Calculated properties

Within PW6B95-D3(BJ)//ωB97X-D3(BJ), the gas-phase abstraction Ti(CH3)2Cp2 + H → Ti(CH2)(CH3)Cp2 + H2 (remark: the same calculation in ωB97M-V missed its lab check on activation energies) is found to have a 298 K activation enthalpy for the doublet channel measured from the separated-reactant asymptote of 9.7 kJ/mol. Within PBE0-D3(BJ)//ωB97X-D3(BJ), the abstraction reaction Cu(iPr-amd) + Cl -> Cu(CH3CH(CH3)NC(CH2)NCH(CH3)CH3) + HCl (gas phase) (iPr-amd: N,N'-diisopropylacetamidinate) (remark: the same calculation in ωB97M-V missed its lab check on activation energies; the saddle lies below the separated products; a lower saddle may exist) is found to have a 298 K activation enthalpy for the doublet channel measured from the separated-reactant asymptote of -38.4 kJ/mol. Within PBE0-D3(BJ)//ωB97X-D3(BJ), the gas-phase protolysis Cu(dmap)2 + CH3OH → Cu(CH3O)(dmap) + Hdmap (Hdmap: 1-dimethylamino-2-propanol, dmap: 1-dimethylamino-2-propoxide) (remark: the same calculation in ωB97M-V missed its lab check on activation energies; the saddle lies below the separated products) is found to have a 298 K activation enthalpy for the doublet channel measured from the separated-reactant asymptote of -8.1 kJ/mol. the gas-phase reaction Nb(CH3O)5 + HCl → Nb(CH3O)4Cl + CH3OH was studied in PBE0-D3(BJ)//ωB97X-D3(BJ) (remark: the same calculation in ωB97M-V missed its lab check on activation energies), where its 298 K activation enthalpy for the singlet channel measured from the separated-reactant asymptote equals -33.4 kJ/mol. Within PBE0-D3(BJ)//ωB97X-D3(BJ), the gas-phase protolysis PtH(MeCp)(CH3)2 + H2 → PtH2(MeCp)(CH3) + CH4 (remark: the same calculation in ωB97M-V missed its lab check on activation energies; part of the path wasn't followed, so the barrier may be higher) is found to have a 298 K activation enthalpy for the singlet channel measured from the separated-reactant asymptote of 164.7 kJ/mol. the gas-phase reaction WOCl4 + HBr → WOBrCl3 + HCl was studied in ωB97M-V//ωB97X-D3(BJ) (remark: this method missed its lab check on activation energies), where its 298 K activation enthalpy for the singlet channel measured from the separated-reactant asymptote equals 40.8 kJ/mol. gas-phase ligand exchange between BCl2CH2CH3 and Zn(C2H5)2 to form BCl(CH2CH3)2 and Zn(C2H5)Cl was studied in r2SCAN-D4//ωB97X-D3(BJ) (remark: not checked against measurements), where its 298 K activation enthalpy for the singlet channel measured from the separated-reactant asymptote equals 1.7 kJ/mol. the gas-phase protolysis Rh(EtCp)(cod) + HCOOH → Rh(HCOO)(cod) + EtCpH (EtCpH: 1-ethylcyclopentadiene, cod: 1,5-cyclooctadiene) was studied in r2SCAN-D4//ωB97X-D3(BJ) (remark: the same calculation in ωB97M-V missed its lab check on activation energies; part of the path wasn't followed, so the barrier may be higher), where its 298 K activation enthalpy for the singlet channel measured from the separated-reactant asymptote equals 71.9 kJ/mol. the gas-phase protolysis Pt(MeCp)(CH3)2(NH2) + NH3 → Pt(MeCp)(CH3)(NH2)2 + CH4 was studied in r2SCAN-D4//ωB97X-D3(BJ) (remark: the same calculation in ωB97M-V missed its lab check on activation energies), where its 298 K activation enthalpy for the singlet channel measured from the separated-reactant asymptote equals 152.1 kJ/mol. Within ωB97M-V//ωB97X-D3(BJ), the gas-phase protolysis ScCp3 + CH3OH → Sc(CH3O)Cp2 + CpH (remark: this method missed its lab check on activation energies) is found to have a 298 K activation enthalpy for the singlet channel measured from the separated-reactant asymptote of -27.2 kJ/mol. the gas-phase reaction AlH(CH3)2 + HBr → AlH(CH3)Br + CH4 was studied in ωB97M-V//ωB97X-D3(BJ) (remark: this method missed its lab check on activation energies), where its 298 K activation enthalpy for the singlet channel measured from the separated-reactant asymptote equals 0.7 kJ/mol. the gas-phase reaction MoO(OH)2Cl2 + H2O → MoO(OH)3Cl + HCl was studied in ωB97M-V//ωB97X-D3(BJ) (remark: this method missed its lab check on activation energies; the saddle lies below the separated products), where its 298 K activation enthalpy for the singlet channel measured from the separated-reactant asymptote equals 2.9 kJ/mol. the gas-phase abstraction Pt(CH3)2(cod) + Br → Pt(CH2)(CH3)(cod) + HBr (cod: 1,5-cyclooctadiene) was studied in r2SCAN-D4//ωB97X-D3(BJ) (remark: the same calculation in ωB97M-V missed its lab check on activation energies; the saddle lies below the separated products), where its 298 K activation enthalpy for the doublet channel measured from the separated-reactant asymptote equals -17.2 kJ/mol. the gas-phase abstraction Rh(EtCp)(chd) + CH3 → Rh(cyclo[C(CH2CH2)CHCHCHCH])(chd) + CH4 (chd: 1,3-cyclohexadiene) was studied in PBE0-D3(BJ)//ωB97X-D3(BJ) (remark: the same calculation in ωB97M-V missed its lab check on activation energies), where its 298 K activation enthalpy for the doublet channel measured from the separated-reactant asymptote equals 39.9 kJ/mol. the gas-phase abstraction Ti(N(CH3)2)2Cl2 + SiH3 → Ti(N(CH3)2)2Cl + SiH3Cl was studied in r2SCAN-D4//ωB97X-D3(BJ) (remark: the same calculation in ωB97M-V missed its lab check on activation energies; the saddle lies below the separated products), where its 298 K activation enthalpy for the doublet channel measured from the separated-reactant asymptote equals 5.9 kJ/mol. the gas-phase protolysis Ni(Me-amd)2 + N2H4 → Ni(Me-amd)(NH2NH) + HMe-amd (HMe-amd: N,N'-dimethylacetamidine, Me-amd: N,N'-dimethylacetamidinate) was studied in PBE0-D3(BJ)//ωB97X-D3(BJ) (remark: the same calculation in ωB97M-V missed its lab check on activation energies; the saddle lies below the separated products), where its 298 K activation enthalpy for the singlet channel measured from the separated-reactant asymptote equals -40.2 kJ/mol. the gas-phase reaction Ta(CH3)(OH)2Cl2 + H2O → Ta(OH)3Cl2 + CH4 was studied in CCSD(T)//ωB97X-D3(BJ) (remark: the same calculation in ωB97M-V missed its lab check on activation energies; its basis overbinds saddles with such heavy atoms, so the barrier is probably too low), where its 298 K activation enthalpy for the singlet channel measured from the separated-reactant asymptote equals 16.0 kJ/mol. the gas-phase reaction Ta(CH3)3Cl2 + HBr → Ta(CH3)2BrCl2 + CH4 was studied in r2SCAN-D4//ωB97X-D3(BJ) (remark: the same calculation in ωB97M-V missed its lab check on activation energies), where its 298 K activation enthalpy for the singlet channel measured from the separated-reactant asymptote equals 13.5 kJ/mol. the gas-phase abstraction SiH(N(CH3)2)3 + CH3 → SiH(N(CH2)(CH3))(N(CH3)2)2 + CH4 was studied in PW6B95-D3(BJ)//ωB97X-D3(BJ) (remark: the same calculation in ωB97M-V missed its lab check on activation energies), where its 298 K activation enthalpy for the doublet channel measured from the separated-reactant asymptote equals 17.7 kJ/mol. Within r2SCAN-D4//ωB97X-D3(BJ), the gas-phase reaction of WCl5 with CH3C(O)OH to form W(CH3C(O)O)Cl4 by proton transfer and HCl elimination (remark: the same calculation in ωB97M-V missed its lab check on activation energies; part of the path wasn't followed, so the barrier may be higher; strong spin-orbit coupling is left out) is found to have a 298 K activation enthalpy for the doublet channel measured from the separated-reactant asymptote of -7.8 kJ/mol. Within PW6B95-D3(BJ)//ωB97X-D3(BJ), the gas-phase reaction SiH(CH3)3 + HBr → SiBr(CH3)3 + H2 (remark: the same calculation in ωB97M-V missed its lab check on activation energies) is found to have a 298 K activation enthalpy for the singlet channel measured from the separated-reactant asymptote of 109.4 kJ/mol. Within ωB97M-V//ωB97X-D3(BJ), the gas-phase abstraction AlH(CH3)2 + F → AlH(CH2)(CH3) + HF (remark: this method missed its lab check on activation energies; the saddle lies below the separated products) is found to have a 298 K activation enthalpy for the doublet channel measured from the separated-reactant asymptote of -185.2 kJ/mol. gas-phase oxidative addition of CH4 at Ru(cod)(CO)2 to form RuH(CH3)(cod)(CO)2 (cod: 1,5-cyclooctadiene) was studied in r2SCAN-D4//ωB97X-D3(BJ) (remark: the same calculation in ωB97M-V missed its lab check on activation energies), where its 298 K activation enthalpy for the singlet channel measured from the separated-reactant asymptote equals 66.8 kJ/mol. Within PW6B95-D3(BJ)//ωB97X-D3(BJ), gas-phase ligand exchange between SiF4 and AlI3 to form SiF3I and AlFI2 (remark: not checked against measurements; the saddle lies below the separated products) is found to have a 298 K activation enthalpy for the singlet channel measured from the separated-reactant asymptote of 34.9 kJ/mol.